Simulation summary

Mg2Zr2Pt3 [R3m] / r²SCAN / DOS at the Fermi level 0.12 per eV per atom
IrSbS [#61] / r2SCAN shifted to the HSE06 gap / index of refraction for a-polarized light (589 nm) 4.20 / refractive index n$_b$ at 589 nm 4.10 / n (E ∥ c, λ = 589 nm) 4.10
MnNaSb [#129] / r²SCAN / E(VB) − E(VB−1) in the spin channel of the valence-band maximum 0.00 eV
AlAu$_2$Ba [#62] / r²SCAN / unsigned quadrupole coupling constant (QCC) of Al 4.21 MHz / highest Al NQR frequency 1.17 MHz
SnCaSr [#189] / r²SCAN / closest Ca–Sn contact distance 3.22 Å / closest Sr–Sn contact distance 3.57 Å
In$_3$La$_2$Si$_2$ [#12] / r²SCAN / plasma frequency 3.87 eV / root-mean-square Fermi velocity 6.52 ×10⁵ m/s / product of electrical resistivity ρ and carrier mean free path λ 22.7 ×10⁻¹⁶ Ω m² / smallest principal plasma frequency 3.50 eV / maximum plasma frequency 4.06 eV / resistivity × MFP along the best axis 20.8 ×10⁻¹⁶ Ω m²
LiZnNiF6 [P42nm] / r2SCAN+U shifted to the HSE06 gap / refractive index in the long-wavelength limit 1.69 / optical dielectric constant 2.86 / optical constant n at 589 nm 1.78 / long-wavelength birefringence 0.073 / birefringence Δn at 589 nm 0.124 / Abbe number V$_d$ 6.6
SnIrCa [#129] / r2SCAN+rVV10 / absorption cross section per unit volume of a small sphere in water from 400 to 700 nm 17 μm²/μm³ / absorption cross section per unit volume of a small sphere in water from 700 to 1350 nm 4.9 μm²/μm³